DFT results

| Compound | Space group | Case | Functional | Electron affinity [eV] |
|---|---|---|---|---|
| (100)-oriented BaHgAsF surface | P4/nmm | film thickness 4.4 Å | PBEsol+D3(BJ) | 2.49 |